We ran GGA-PBEsol on ordered Ga<sub>0.75</sub>Al<sub>0.25</sub>Sb (space group P1, triclinic) (ordering with Cm symmetry, 42% of pairs unlike) and found that its energy relative to the Pm order is -0.066 meV/atom.
When ordered InSe<sub>0.5</sub>S<sub>0.5</sub> (space group Amm2, orthorhombic) is calculated with HSE (remark: doubtful: it includes the strain energy of another functional's geometry), the energy relative to the Pm order is 4.067 meV/atom.
We ran rigid-ion Morse (force field) on ordered Mg<sub>0.25</sub>Zn<sub>0.75</sub>O (space group Cm, monoclinic) (ordering with Cm symmetry, 46% of pairs unlike) and found that its energy relative to the Pm order is -0.021 meV/atom.
We ran PBE0 on O5 Sb1 Ta1 (space group P1, triclinic) (ordering with P1 symmetry, 33% of pairs unlike) (remark: doubtful: it includes the strain energy of another functional's geometry) and found that its energy relative to the Pm order is -13.50 meV/atom.
When ordered GeS<sub>0.25</sub>Se<sub>0.75</sub> (space group Cm, monoclinic) is calculated with PET-MAD-S 1.6 (machine-learned potential) (remark: doubtful: it includes the strain energy of another functional's geometry), the energy relative to the Pm order is -0.672 meV/atom.
We ran HSE on ordered BiSbSe<sub>1.5</sub>S<sub>0.5</sub>Te (space group Cm, monoclinic) (remark: doubtful: it includes the strain energy of another functional's geometry) and found that its energy relative to the Pm order is -2.247 meV/atom.
We ran rSCAN on intermetallic RuRhAl<sub>2</sub> (space group P2/m, monoclinic) (ordered variant in P2/m) (remark: doubtful: it includes the strain energy of another functional's geometry) and found that its energy relative to the Pm order is 3.004 meV/atom.
When ordered Cd<sub>0.25</sub>Mg<sub>0.25</sub>Hg<sub>0.5</sub>S<sub>0.25</sub>Te<sub>0.75</sub> (space group Amm2, orthorhombic) is calculated with HSE (remark: doubtful: it includes the strain energy of another functional's geometry), the energy relative to the Pm order is 0.209 meV/atom.
We ran GGA-PBEsol on ordered Al<sub>0.25</sub>In<sub>0.25</sub>Ga<sub>0.5</sub>P<sub>0.75</sub>As<sub>0.25</sub> (space group Imm2, orthorhombic) and found that its energy relative to the Pm order is -0.252 meV/atom.
When ordered Mg<sub>0.5</sub>Zn<sub>0.5</sub>O (space group Pmm2, orthorhombic) (ordered variant in Pmm2) is calculated with SevenNet-l3i5 (machine-learned potential), the energy relative to the Pm order is 2.439 meV/atom.
We ran LDA on ordered Ga<sub>0.5</sub>Al<sub>0.5</sub>N (space group P3m1, trigonal) and found that its energy relative to the Pm order is 1.953 meV/atom.
When C1 N2 Nb1 Zr2 (space group Cm, monoclinic) (ordering with Cm symmetry, 67% of pairs unlike) is calculated with LDA (remark: doubtful: it includes the strain energy of another functional's geometry), the energy relative to the Pm order is 0.696 meV/atom.
When ordered SnS<sub>0.25</sub>Se<sub>0.75</sub> (space group P-1, triclinic) is calculated with r2SCAN+rVV10 (remark: doubtful: the k-mesh, or the interpolation on it, may be too coarse), the energy relative to the Pm order is -0.741 meV/atom.
When ordered W<sub>0.375</sub>Mo<sub>0.625</sub>N (space group Pmm2, orthorhombic) (ordering with Pmm2 symmetry, 44% of pairs unlike) is calculated with AM05 (remark: doubtful: it includes the strain energy of another functional's geometry), the energy relative to the Pm order is 0.254 meV/atom.
We ran GGA-PBEsol on ordered In<sub>0.75</sub>Ga<sub>0.25</sub>P<sub>0.75</sub>As<sub>0.25</sub> (space group Imm2, orthorhombic) (ordering with Imm2 symmetry, 42% of pairs unlike) (remark: doubtful: it includes the strain energy of another functional's geometry) and found that its energy relative to the Pm order is 0.308 meV/atom.
When ordered CdS<sub>0.5</sub>Se<sub>0.5</sub> (space group Cm, monoclinic) is calculated with GGA-PBE, the energy relative to the Pm order is 3.048 meV/atom.
When Al2 B1 Ga1 N4 (space group Fmm2, orthorhombic) is calculated with GGA-PBEsol (remark: doubtful: it includes the strain energy of another functional's geometry), the energy relative to the Pm order is 0.729 meV/atom.
We ran PET-OMat-S+D3(BJ) (machine-learned potential) on Bi1 Ga4 Sb3 (space group P1, triclinic) (ordering with Cm symmetry, 42% of pairs unlike) and found that its energy relative to the Pm order is 0.378 meV/atom.
We ran GGA-PBEsol on Ge2SSe (space group Pmn21) (remark: doubtful: it includes the strain energy of another functional's geometry) and found that its energy relative to the Pm order is 0.321 meV/atom.
When Pb2SeTe (space group P2/m) (P4/mmm order) is calculated with GGA-PBE, the energy relative to the Pm order is 21.98 meV/atom.
When MgCd3Te4 (space group Cc) is calculated with HSE (remark: doubtful: it includes the strain energy of another functional's geometry), the energy relative to the Pm order is -0.041 meV/atom.
We ran LDA on HfMoO<sub>5</sub> (hafnium molybdenum oxide) (space group Cm, monoclinic) (ordering with Cm symmetry, 71% of pairs unlike) (remark: doubtful: it includes the strain energy of another functional's geometry) and found that its energy relative to the Pm order is -29.48 meV/atom.
We ran GGA-PBEsol on Mg4SSe3 (space group Cm) (Cm order with 42% unlike pairs) and found that its energy relative to the Pm order is 0.980 meV/atom.
We ran PET-OMat-S (machine-learned potential) on Al1 As1 Ga1 N1 (space group Cm, monoclinic) (ordering with Cm symmetry, 50% of pairs unlike) and found that its energy relative to the Pm order is -1.107 meV/atom.